Computed values

intermetallic Sc₆Ni₂PdZn₃ (No. 65)
functional: DFT-PBEsol
mean bond length at the Ni site for 8-fold coordination: 2.747 angstrom

ordered In₀.₅Ga₀.₅Te (No. 140), under uniaxial strain of -1% in the [100] direction
functional: hybrid DFT (HSE06)
total energy per atom referenced to zero strain: 0.311 meV atom⁻¹
uniaxial stress (tension positive): -0.322 GPa